Calculated properties

Within PBEsol ΔSCF on r2SCAN+rVV10 geometries, a C atom (in a molecule with no bond to the surface; bonded to 3 H and N; one of 6 alike) of intact adsorbed HfCp(NMe2)3 on amorphous SiO2 surface with Si-CH3 species at an areal density of 4.1 nm⁻² (adsorbed at a surface density of 0.69 × 10¹⁴ per cm²) (remark: not checked against measurements; one small patch, and a learned potential made the glass) is found to have a ΔBE(C 1s) vs. C bonded to 3 H and 1 N in HfCp(NMe2)3(g) of -0.90 eV.

Within DD-PBE0 on HSE06 geometries, In on Sn's site next to In on Sn's site in rutile SnO2 (P42/mnm) (charge +1, spin 3/2, about C1 symmetry, nucleus: Sn with 6 O at 2.01 to 2.16 Å, 5.17 Å from the atom with the most spin) (remark: a lower, rearranged state exists; a state with opposed spins is lower; the ground state is unsure; the isotropic part lacks core polarization) is found to have a Fermi contact term of the ¹¹⁹Sn hyperfine interaction of 39.7 MHz and an anisotropic ¹¹⁹Sn hyperfine coupling constant b (A∥ = a + 2b) of 1.91 MHz.

an additional nickel atom in the amorphous La2O3 matrix (charge state q = +3, electron chemical potential at midgap, average over the cells' most stable sites) was studied in PBEsol on r2SCAN geometries (remark: not checked against measurements; a learned potential made the glass; the glass settled further in some cells), where its solution energy with bulk nickel as the reference state equals 2.38 eV and its E_sol (ref. free Ni atom) equals -3.08 eV.

Within r2SCAN, a Ga atom (neighbours O at 1.78, 1.87, 1.94 and 1.95 Å; nearest metal Ga at 2.84 Å; 3.63 Å from the defect) at an O vacancy (charge +2; the missing O was bonded to 3 Ga; nearest metals Ga at 2.3 Å, Ga at 2.4 Å, Ga at 2.7 Å, Zn at 2.9 Å and Ga at 3.1 Å) in Ga-Zn-O in the amorphous phase (Ga:Zn at. ratio 2:1) (remark: such values missed their lab check; a learned potential made the glass; includes a lasting rearrangement of the glass) is found to have a ⁷¹Ga quadrupolar coupling constant C_Q of -29.1 MHz and an asymmetry η_Q of the quadrupole coupling tensor of 0.73.

A Fe interstitial defect in β-Si3N4 (charge state 0, 2 unpaired spins, defect concentration 1e20 cm⁻³) was studied in r2SCAN + T-matrix and Boltzmann transport (remark: this method missed its lab check; leaves out scattering by the defect's spin or reorientation; may not be converged in the phonon mesh; this method makes the pure crystal's conductivity far too high; rough, as an atom is too loosely held to be harmonic), where its 300 K lattice thermal conductivity k_⊥c equals 85.0 W/m-K and its lattice thermal conductivity along the c axis at room temperature equals 201 W/m-K.

Within r2SCAN, an N vacancy with added F near the interface of pseudomorphic Al0.25Ga0.75N on GaN(0001) (1.6 Å into the Al0.25Ga0.75N from interface 2, the N face, (000-1), of GaN against Al0.25Ga0.75N) (remark: one site in one model; shallow levels aren't counted) is found to have an equilibrium charge state with E_F = E_VBM of GaN of 2 e and a lowest-energy charge state with the Fermi level at the GaN CBM of 0.00 e.

Within binary-encounter-Bethe (BEB) theory on G0W0 levels//ωB97X-D3(BJ), gaseous PH2(NMe2) (name: (dimethylamino)phosphine) (remark: this method missed its lab check) is found to have a peak electron-impact TICS of 12.9 Å².

Within r2SCAN+rVV10, one adsorbed Os atom on an W(110) substrate (remark: this method missed its lab check on metal adatoms) is found to have an atomic adsorption energy with respect to the isolated atom (negative means binding) of -7.951 eV.

Within r2SCAN, an O vacancy near the interface of HfO2/SiO2 on Si(110) (0.5 Å into the amorphous SiO2 from interface 1, the upper (110) face of Si against SiO2, total charge 0, reaction: Si-Si + H2O → Si-OH + H-Si) (remark: one path at one site in one model; not checked against measurements) is found to have a reaction energy, ΔE of -0.66 eV.

SiI3CH2CHCH2(ads) → CH2CHCH2(ads) + SiI3(ads) on NiSi(010) (Ni–Si termination, axis order b < a < c) was studied in harmonic transition-state theory on rev-vdW-DF2 (remark: this method missed its lab check on barriers; an adsorbate has partly split; only an estimate, as no saddle converged), where its log₁₀(k_−1/s⁻¹), reverse step, per site with θ = 1 for each reacting adsorbate, T = 300 °C equals -0.5.

Within r2SCAN+rVV10, the band of the symmetric Mo-C stretch of CH3 bonded to three Mo (mixed with the rock of CH3 bonded to three Mo; one mode per cell) at the reacting site before the step Me* → CH2* + H* (earlier: Me is adsorbed alone) on clean Mo(110) surface (cell area 1.1 nm²) (remark: such values missed their lab check in r2SCAN+rVV10) is found to have a harmonic frequency of 402 cm-1.

Within DD-PBE0 on HSE06 geometries, Pt on Ti's site in rutile TiO2 (P42/mnm) (charge +2, spin 1, about C1 symmetry) is found to have a N↑ − N↓ summed over all O atoms of 1.57 electrons, a N↑ − N↓ summed over all Pt atoms of 0.52 electrons and a N↑ − N↓ summed over all Ti atoms of -0.09 electrons.

the first transition state in the aqueous cleavage of the Si-O bond of Si(OSiH3)3-OSiH3 (a cluster model of SiO2) by HF with HCl (3 further explicit waters, etchant at 1 mol/L, its parts already together, associative path; at this point: Si-F forms and 2 H transfers) was studied in ωB97M-V/SMD//B3LYP-D4, where its bond order (Wiberg) of the Si–O linkage to the departing fragment equals 0.57, its charge of the central Si in Knizia's intrinsic atomic orbital scheme equals 1.89 e, its IAO charge on the leaving O equals -0.98 e and its Wiberg bond index of the forming Si–F bond equals 0.23.

Within r2SCAN on HSE06 geometries, a substitutional Pt impurity at the Ga site in GaP (charge -2, spin 1/2, about Cs symmetry, nucleus: P with 4 Ga at 2.35 to 2.38 Å, 5.88 Å from the atom with the most spin) is found to have a site spin magnetisation (Voronoi-cell integration) of 0.014 electrons.

Within r2SCAN, Ta at the Ru(0001)/N-terminated WC-type TaN(0001) coincidence interface (Γ = 1/1.01 atoms/nm², 16:13 interface supercell, twisted by 13.9°, TaN lattice strained 2.2% and 2.2%) (remark: this method missed its lab check; an idealized interface, with no sites tried inside the TaN; the fracture surfaces are metastable) is found to have a Rice-Wang embrittlement energy per solute atom, signed negative for embrittlers and positive for cohesion enhancers, solute ending up on the TaN fracture surface of 0.42 eV and a segregation-induced change in W_sep per unit area (solute staying on the TaN fracture surface) of 0.07 J/m².

zinc blende ZnO co-doped with 8.33% Na and 8.33% In on the cation sites (cell and ions relaxed to zero stress, single Zn40Na4In4O48 SQS cell) was studied in r2SCAN (remark: not checked against measurements), where its cell parameter a equals 4.622 Å.

Within ωB97X-D3(BJ), the reactant complex of the gas-phase insertion Ni(tmeda)Cl2 + SiF2 → Ni(SiClF2)(tmeda)Cl (triplet; tmeda: tetramethylethylenediamine) is found to have a nickel–chlorine distance for the bond that the reaction cleaves of 2.25 Å, a nickel-chlorine bond order from Mayer analysis for the bond that the reaction breaks of 0.72, a Ni–Si distance (bond formed in the reaction) of 2.29 Å, a Ni-Si MBO (bond formed on reaction) of 0.86, a Si–Cl distance (bond formed in the reaction) of 3.55 Å and a Si-Cl MBO (bond formed on reaction) of 0.02.

Within rev-vdW-DF2//r2SCAN+rVV10, the reaction SiH3(g) + Cl* → SiH3Cl(g) (abstraction by a radical) at a surface Sn atom next to Ge on Cl-passivated Ge(001)-(2×1) (2.56 nm² surface cell) (remark: not checked against measurements) is found to have a reaction energy from separated reactants to separated products of -1.35 eV, an energy of reaction from isolated reactants to adsorbed products, before any product desorbs of -1.65 eV and an E_des of the gaseous product of 0.30 eV.

An O atom (neighbours Ga at 1.88 Å (which has 4 O), Zn at 1.95 Å (4 O), Zn at 1.99 Å (4 O), Zn at 2.01 Å (5 O)) in Ga-Zn-O in the amorphous phase (Ga:Zn at. ratio 1:5) (defect-free quenched configuration #3, spectral broadening 1 eV, measured ZnO peak used as the energy calibration standard) was studied in r2SCAN with a full core hole (remark: such values missed their lab check; a learned potential made the glass), where its X-ray absorption onset E_onset at the O K edge (0.25 Mb criterion) equals 532.59 eV, its O K-edge absorption centroid position in the 528–548 eV window equals 539.12 eV, its energy of the 1st of 3 peaks in the oxygen K-edge X-ray absorption spectrum equals 534.5 eV, its E_peak (O K-edge XAS, 2nd of 3 peaks) equals 538.0 eV and its O K-edge absorption peak energy (3rd of 3 peaks) equals 544.7 eV.

A surface In atom (bonded to 5 O, and to N of the adsorbate; 1.6 Å below the adsorbate-free surface's top heavy atom) beside the adsorbed product of the step O-H* + SiH(NMe2)3 → O-SiH(NMe2)2* + HNMe2 on hydroxylated bixbyite In2O3(111) surface with 3.4 bridging OH groups per nm² (adsorbed at a surface density of 0.56 × 10¹⁴ per cm²) was studied in PBEsol ΔSCF on r2SCAN+rVV10 geometries (remark: its lab check passed, but had no case like this; the product may have lower forms), where its In 3d5/2 BE shift from the substrate signal equals 0.22 eV.

Within r2SCAN+rVV10, the etch step (*Ge)(*Si)(*SiH)Ge(OH) + H2O(g) + H2O(g) → (*Ge)(*SiH)Ge(OH)2 + *SiH + H2O(g) (H2O breaking the Ge-Si back bond, with a second H2O as the proton's relay) on H-terminated Si0.5Ge0.5(100)-(2×1) with one H per dimer atom (at the Ge initially bonded to O (1.81 Å), Si (2.40 Å), Si (2.48 Å) and Ge (2.45 Å), breaking its 2.40 Å bond, 1.22 nm² cell) (remark: its k-points omit Γ, so the gap may be too wide; one random arrangement of the alloy) is found to have a HOMO level of the slab before the etch step (E_vac = 0) of -5.05 eV, a pre-reaction lowest unoccupied energy level of the slab with respect to vacuum of -3.40 eV and a top of the slab's occupied states relative to vacuum at the end of the step, with any evolved gas removed of -5.16 eV.

gas-phase ion-pair production from TiCl4(thf) by electron impact, giving TiCl3(thf)⁺ + Cl⁻ (thf: tetrahydrofuran) was studied in B2GP-PLYP-D3(BJ)//ωB97X-D3(BJ) (remark: not checked against measurements), where its thermochemical threshold at 0 K equals 6.51 eV.

Within ωB97M-V//ωB97X-D3(BJ), the gas-phase ligand transfer SiH[N(CH3)2]3 + SiH2Cl2 → SiCl[N(CH3)2]3 + SiH3Cl (remark: not checked against measurements; part of the path wasn't followed, so the barrier may be higher) is found to have an activation enthalpy at 298 K relative to the separated reactants on the singlet surface of 118.8 kJ mol⁻¹.

the reaction C2H6* → C2H5* + H* on Si-terminated HfSi(210) (axes b < c < a) was studied in optB88-vdW//rev-vdW-DF2 (remark: the same calculation in rev-vdW-DF2 missed its lab check), where its activation energy (E_a) relative to the adsorbed reactant state equals 1.13 eV and its transition-state level on the energy profile, with the gas-phase reactant as zero equals 0.68 eV.

A W interstitial defect in zinc-blende BN (neutral charge state, defect density 1×10²⁰ cm⁻³) was studied in PBEsol (partly with r2SCAN force constants) + T-matrix and Boltzmann transport (remark: the same calculation in r2SCAN missed its lab check; from a small supercell, whose images affect the defect strongly), where its average phonon-defect scattering rate at 3 THz equals 16 ns⁻¹, its average phonon-defect scattering rate at 4 THz equals 160 ns⁻¹, its average phonon-defect scattering rate at 6 THz equals 640 ns⁻¹, its average phonon-defect scattering rate at 8 THz equals 340 ns⁻¹, its average phonon-defect scattering rate at 12 THz equals 370 ns⁻¹ and its average phonon-defect scattering rate at 16 THz equals 280 ns⁻¹.

Within r2SCAN+rVV10, a (100)-cut slab of θ-Al2O3 (C2/m) with 6 cationic layers and vacuum on both sides (1 oxygen each replaced by 2 chlorine on each side per 33 Å² cell, 2×1 in-plane supercell, Miller indices from a 11.8×2.9×5.6 Å cell) (remark: not checked against measurements) is found to have a surface stress σ_s parallel to the 5.81 Å side of the cell (+ tensile, − compressive) of -1.05 N/m, a transverse surface stress (90° to the 5.81 Å cell axis, tensile > 0) of -2.10 N/m and an absolute in-plane shear surface stress parallel to the 5.81 Å cell edge of 0.56 N/m.

Within HISS, a vacancy on an As site with S incorporated, near the interface of Al2O3 on In0.5Ga0.5As(001) with As termination (distance from interface 1 1.1 Å, within In0.5Ga0.5As, upper (001) face ending in As and adjoining Al2O3) (remark: one site in one model; not checked against measurements) is found to have a S binding energy at fixed charge state q = +1 (free-atom reference, positive = bound) of 5.35 eV, a sulfur binding energy referenced to the free atom (Fermi energy at the In0.5Ga0.5As valence-band maximum, positive if favourable) of 4.57 eV, a S binding energy relative to the gas-phase atom (positive when bound, E_F midway between the VBM and CBM of In0.5Ga0.5As) of 5.35 eV and an energy released on binding a free S atom with the Fermi level at the bottom of the In0.5Ga0.5As conduction band of 5.35 eV.

Within r2SCAN, a substitutional Y impurity at the La site complexed with interstitial O in hexagonal La2O3 (P-3m1, trigonal) (charge +2, at a 4-fold site of O, C1 symmetry, local vibrational mode: the highest of 2) (remark: its lab check passed, but had no case like this; the structure may be metastable in r2SCAN) is found to have a Δω_harm (¹⁶O → ¹⁸O at both defect O atoms) of -25.6 cm-1.

gaseous Ni(CO)2(NMe3) (name: dicarbonyl(trimethylamine)nickel) was studied in binary-encounter-Bethe (BEB) theory on G0W0 levels//ωB97X-D3(BJ) (remark: not checked against measurements), where its total ionisation cross section σ_ion for 50 eV electrons equals 20.1 Å², its total ionisation cross section σ_ion for 70 eV electrons equals 22.0 Å², its total ionisation cross section σ_ion for 100 eV electrons equals 22.3 Å², its total ionisation cross section σ_ion for 200 eV electrons equals 19.1 Å², its total ionisation cross section σ_ion for 500 eV electrons equals 12.2 Å² and its total ionisation cross section σ_ion for 1000 eV electrons equals 7.67 Å².

Within r2SCAN, an As vacancy with added H near the interface of Al2O3 on As-terminated GaAs(001) (0.7 Å into the GaAs from interface 1, the upper As-terminated (001) face of GaAs against Al2O3) (remark: one site in one model; includes a wider rearrangement of the stack; the defect moves or rebonds away from this site; its depth differs with its charge; not checked against measurements) is found to have a H binding energy at fixed charge state q = -1 (free-atom reference, positive = bound) of 2.98 eV and a H binding energy relative to the gas-phase atom (positive when bound, E_F midway between the VBM and CBM of GaAs) of 3.01 eV.

A Ga atom (bonded to 4 O at 1.84 to 1.92 Å) in Ga-Zn-O in the amorphous phase (Ga:Zn at. ratio 1:2) (defect-free, melt-quenched sample 3) was studied in LAK on r2SCAN geometries (remark: such values missed their lab check; a learned potential made the glass), where its ⁷¹Ga quadrupolar coupling constant C_Q equals 13.0 MHz.

B(i) diffusion in orthorhombic Mo2C (Pbcn, orthorhombic) was studied in r2SCAN (remark: not checked against measurements), where its E_m (3D diffusion, without ZPE) equals 2.81 eV and its 3D migration energy barrier E_m with zero-point correction equals 2.79 eV.